Simulation summary

1. Fr2NiCl4 [I4/mmm]: r²SCAN+U+rVV10 calculated band gap 3.1 eV
2. ZnNiGaO4 [C2/c]: HSE06 hybrid DFT calculated band gap 1.9 eV
3. RbMnRhCl6 [P312]: r²SCAN+U+rVV10 calculated band gap 2.1 eV
4. Fr2LiPuBr6 [Fm-3m]: HSE06 hybrid DFT calculated band gap 3.4 eV
5. C19H19NO [Cc]: HSE06 hybrid DFT calculated band gap 4.4 eV
6. Fr2NaSbBr6 [Fm-3m]: HSE06 hybrid DFT calculated band gap 3.2 eV
7. Ba2CaUO6 [C2/m]: HSE06 hybrid DFT calculated band gap 4.1 eV
8. Cs8Ga11 [R-3c]: HSE06 hybrid DFT calculated band gap 0.0 eV
9. Pa2Co4GaP3 [P-4m2]: HSE06 hybrid DFT calculated band gap 0.0 eV
10. VSiTe3 [P-1]: r²SCAN+rVV10 calculated band gap 0.0 eV
11. Cs4AuHCl2 [P2/m]: HSE06 hybrid DFT calculated band gap 3.4 eV
12. K4Mo3O7(O2)4·2H2O [P-1]: HSE06 hybrid DFT calculated band gap 4.0 eV